First-principles data

[transition-state theory on rev-vdW-DF2//r²SCAN+rVV10] clean (0001) surface of ruthenium, HfCl4 adsorbed on a full inhibitor layer of methanesulfonic acid (bound by MeSO3H → CH3SO3* + ½ H2; 5.7 per nm²), cell footprint 1.57 nm² (remark: not checked against measurements; with estimated vibrations): Arrhenius activation energy of molecular desorption (250 °C) = 1.31 eV, log10 of the rate constant of molecular desorption in s⁻¹ (150 °C) = 1.3, log10 of the rate constant of molecular desorption in s⁻¹ (250 °C) = 4.4, log10 of the rate constant of molecular desorption in s⁻¹ (350 °C) = 6.4
[transition-state theory on ωB97M-V//r²SCAN+rVV10] OH-terminated amorphous Al₂O₃ (7.2 OH nm⁻²), MoO2Cl2 adsorbed on a full inhibitor layer of hexamethyldisilazane (bound by SiMe3(NHSiMe3) + H* → SiC3H9* + SiC3H11N; 2.7 per nm²), less one molecule per cell,, cell footprint 1.11 nm² (remark: not checked against measurements; one patch of a glass that a learned potential made; the slab has a lower form; with estimated vibrations): Arrhenius activation energy of molecular desorption (400 °C) = 1.25 eV, log10 of the rate constant of molecular desorption in s⁻¹ (250 °C) = 5.7, log10 of the rate constant of molecular desorption in s⁻¹ (400 °C) = 8.4, log10 of the rate constant of molecular desorption in s⁻¹ (550 °C) = 10.1
[transition-state theory on HSE06-D3(BJ)//r²SCAN+rVV10] bare a-HfO₂, MoO2Cl2 adsorbed, cell footprint 1.19 nm² (remark: not checked against measurements; one patch of a glass that a learned potential made): Arrhenius activation energy of molecular desorption (250 °C) = 3.12 eV, log10 of the rate constant of molecular desorption in s⁻¹ (150 °C) = -19.1, log10 of the rate constant of molecular desorption in s⁻¹ (250 °C) = -12.0, log10 of the rate constant of molecular desorption in s⁻¹ (350 °C) = -7.2, log10 of the rate constant of molecular desorption in s⁻¹ (450 °C) = -3.8
[transition-state theory on ωB97M-V//r²SCAN+rVV10] methylated a-SiO₂ representing SiOCH, with surface densities of 2.8 nm⁻² for Si-CH₃ and 1.4 nm⁻² for OH, p-toluidine adsorbed, cell footprint 1.45 nm² (remark: not checked against measurements; one patch of a glass that a learned potential made; the slab may have a lower form): Arrhenius activation energy of molecular desorption (250 °C) = 0.99 eV, log10 of the rate constant of molecular desorption in s⁻¹ (150 °C) = 6.5, log10 of the rate constant of molecular desorption in s⁻¹ (250 °C) = 8.8, log10 of the rate constant of molecular desorption in s⁻¹ (350 °C) = 10.3, log10 of the rate constant of molecular desorption in s⁻¹ (450 °C) = 11.4
[transition-state theory on r²SCAN+rVV10] clean NiSi(010) facet (space group No. 62 in the Pnma setting, shortest lattice vector b), butanethiol adsorbed, cell footprint 1.13 nm² (remark: not checked against measurements; the slab has a lower form): Arrhenius activation energy of molecular desorption (250 °C) = 1.27 eV, log10 of the prefactor of molecular desorption in s⁻¹ (250 °C) = 17.5, log10 of the rate constant of molecular desorption in s⁻¹ (150 °C) = 2.4, log10 of the rate constant of molecular desorption in s⁻¹ (250 °C) = 5.3, log10 of the rate constant of molecular desorption in s⁻¹ (350 °C) = 7.3, log10 of the rate constant of molecular desorption in s⁻¹ (450 °C) = 8.6
[transition-state theory on rev-vdW-DF2//r²SCAN+rVV10] clean (110) surface of tungsten, HfI4 adsorbed on a full inhibitor layer of trimethoxy(propyl)silane (bound by Si(nPr)(OMe)3 → SiC5H13O2* + CH2O* + ½ H2; 2.0 per nm²), cell footprint 1.48 nm² (remark: not checked against measurements; with estimated vibrations): Arrhenius activation energy of molecular desorption (250 °C) = 0.54 eV, log10 of the rate constant of molecular desorption in s⁻¹ (150 °C) = 11.3, log10 of the rate constant of molecular desorption in s⁻¹ (250 °C) = 12.5
[transition-state theory on HSE06-D3(BJ)//r²SCAN+rVV10] hydroxylated m-ZrO₂(-111) with 4.5 bridging OH/nm², H2O adsorbed on a full inhibitor layer of 3-hexyne (bound by hexyne + H* → C6H11*; 3.0 per nm²), cell footprint 1.33 nm² (remark: r2SCAN+rVV10 missed its lab check on layers' densities and losses): Arrhenius activation energy of molecular desorption (250 °C) = 1.08 eV, log10 of the rate constant of molecular desorption in s⁻¹ (150 °C) = 3.9, log10 of the rate constant of molecular desorption in s⁻¹ (250 °C) = 6.4, log10 of the rate constant of molecular desorption in s⁻¹ (350 °C) = 8.1, log10 of the rate constant of molecular desorption in s⁻¹ (450 °C) = 9.3
[transition-state theory on rev-vdW-DF2//r²SCAN+rVV10] amorphous WO3 with 4.1 OH per nm² (a model of tungsten's native oxide), Hf(NO3)4 adsorbed, 1.46 nm² cell (remark: not checked against measurements; one patch of a glass that a learned potential made): Arrhenius activation energy of molecular desorption (250 °C) = 1.10 eV, log10 of the rate constant of molecular desorption in s⁻¹ (150 °C) = 6.5, log10 of the rate constant of molecular desorption in s⁻¹ (250 °C) = 9.0, log10 of the rate constant of molecular desorption in s⁻¹ (350 °C) = 10.7, log10 of the rate constant of molecular desorption in s⁻¹ (450 °C) = 11.9